Calculated properties

1. clean RuAl(110) surface, surface Ru atom (bonded to 6 Al and 4 Ru, and to Si of the adsorbate; 0.1 Å above the adsorbate-free surface's top heavy atom; one of 2 alike) beside intact adsorbed SiF2, surface coverage 1.00 nm⁻²: r2SCAN ΔSCF on r2SCAN+rVV10 geometries (remark: its lab check passed, but had no case like this) ΔEB(Ru 3d5/2) relative to the substrate line 0.07 eV, Ru 3d5/2 initial-state shift vs. the substrate line 0.09 eV, Ru 3d5/2 final-state shift vs. the substrate line -0.02 eV